CoCu₃Be₄ (P4/mmm) by r2SCAN => spectral width of the indefinite-permittivity range 0.00 eV, average imaginary part of the interband relative permittivity (800–2500 nm) 41
rubidium hexachloroplatinate(IV) (Fm-3m) by r2SCAN+rVV10 shifted to the HSE06 gap => direct absorption onset at α = 10 μm⁻¹ 4.06 eV, direct optical absorption coefficient α at λ = 589 nm 0.00 per μm, limiting efficiency of a 0.5-micrometre-thick solar cell based on the direct absorption spectrum 1.0 %